Simulation summary

HSE06 ΔSCF on r²SCAN geometries gives an O atom (neighbours Zn at 1.98 Å (which has 4 O), Zn at 2.00 Å (5 O), In at 2.07 Å (5 O), In at 2.29 Å (4 O); 2.69 Å from the defect) at interstitial H (charge -1; as H on metal; nearest metals In at 1.8 Å, In at 2.9 Å, Zn at 3.3 Å, In at 3.4 Å and Zn at 3.5 Å) in amorphous InGaZnO4 with a low mass density of 5.24 g cm⁻³ (remark: not checked against measurements; a learned potential made the glass; usually not the lowest form at this charge; without the cell's charged background, about 0.2 eV higher per unit of positive charge) an E_B(O 1s) − ⟨E_B(O 1s, defect-free film)⟩ of -0.51 eV.